First-principles data

Within DFT-r2SCAN, Ca4Ag2Au5 (P2/m) is found to have an absorption cross section per particle volume (C_abs/V) for a small sphere immersed in water, 400 to 700 nm of 26 μm²/μm³ and an absorption cross section per particle volume (C_abs/V) for a small sphere immersed in water, 700 to 1350 nm of 9.6 μm²/μm³.
LaCo3Zn2 (P6/mmm) was studied in DFT-r2SCAN, where its absorption cross section per particle volume (C_abs/V) for a small sphere immersed in water, 400 to 700 nm equals 17 μm²/μm³ and its absorption cross section per particle volume (C_abs/V) for a small sphere immersed in water, 700 to 1350 nm equals 5.7 μm²/μm³.
Within DFT-r2SCAN, La3Ga4Si2 (C2/m) is found to have an absorption cross section per particle volume (C_abs/V) for a small sphere immersed in water, 400 to 700 nm of 15 μm²/μm³ and an absorption cross section per particle volume (C_abs/V) for a small sphere immersed in water, 700 to 1350 nm of 4.1 μm²/μm³.
Within DFT-r2SCAN, BaAgIn2Pb (I4mm) is found to have an absorption cross section per particle volume (C_abs/V) for a small sphere immersed in water, 400 to 700 nm of 14 μm²/μm³ and an absorption cross section per particle volume (C_abs/V) for a small sphere immersed in water, 700 to 1350 nm of 4.4 μm²/μm³.
Within DFT-r2SCAN, Ti4NbN (C2/c) is found to have an absorption cross section per particle volume (C_abs/V) for a small sphere immersed in water, 400 to 700 nm of 14 μm²/μm³ and an absorption cross section per particle volume (C_abs/V) for a small sphere immersed in water, 700 to 1350 nm of 4.9 μm²/μm³.
Within DFT-r2SCAN, CaLa2Al9 (R-3m) is found to have an absorption cross section per particle volume (C_abs/V) for a small sphere immersed in water, 400 to 700 nm of 11 μm²/μm³ and an absorption cross section per particle volume (C_abs/V) for a small sphere immersed in water, 700 to 1350 nm of 3.1 μm²/μm³.
Within DFT-r2SCAN, Sr2PdAl7 (P-4m2) is found to have an absorption cross section per particle volume (C_abs/V) for a small sphere immersed in water, 400 to 700 nm of 13 μm²/μm³ and an absorption cross section per particle volume (C_abs/V) for a small sphere immersed in water, 700 to 1350 nm of 5.5 μm²/μm³.
TiNi5Si (P4/mmm) was studied in DFT-r2SCAN, where its absorption cross section per particle volume (C_abs/V) for a small sphere immersed in water, 400 to 700 nm equals 11 μm²/μm³ and its absorption cross section per particle volume (C_abs/V) for a small sphere immersed in water, 700 to 1350 nm equals 2.2 μm²/μm³.